Computed values

AuIn2 (Fm-3m) / r²SCAN (remark: not checked against measurements) / (ħω_p)² 57.0 eV²
bare Cu(111), ordered monolayer of the carboxylic acid C3H6O2 (R-COOH → RCOO* + ½ H2, R = ethyl), 4.55 molecules per nm², 1 per cell / optB88-vdW on rev-vdW-DF2 geometries (remark: not checked against measurements; noisy by about 0.05 eV) / substrate work function before coating 5.07 eV